Calculated properties

nitrogen dangling bond with three Ga neighbours plus an added F atom, near the interface of an Al2SiO5 on GaN(0001) stack, 1.2 Å from the Al2SiO5/N-face GaN(000-1) interface (interface 2), on the GaN side / TASK (remark: one site in one model; a lower structure may be missing; the passivant doesn't stay bonded at the defect; the defect moves or rebonds away from this site; its depth differs with its charge; the same calculation in HSE06 missed its lab check) / E_t − E_v (-1/-2), GaN 1.66 eV